Calculations on NaAg₃ZrSe₄ [P4̄3m] with PBEsol yield a m_h* (harmonic average over directions) of 0.604 m_e, a G_Hill of 10.26 GPa, an isotropic Young's modulus in the Voigt–Reuss–Hill (VRH) scheme of 28.13 GPa, an elastic tensor component C11 of 60.22 GPa, an elastic tensor component C12 of 24.03 GPa and an elastic tensor component C44 of 6.89 GPa.
With r2SCAN, we obtain for Ba₂Sc₂Au₂TeSe₅ [Pm] a m_h* (harmonic average over directions) of 0.490 m_e.
Calculations on BiRhBr₆ [C2] with r2SCAN+D3(BJ) yield a m_h* (harmonic average over directions) of 2.016 m_e.
With r2SCAN+rVV10+SOC, we obtain for BeZn₄S₃Te₂ [R3m] a m_h* (harmonic average over directions) of 0.275 m_e.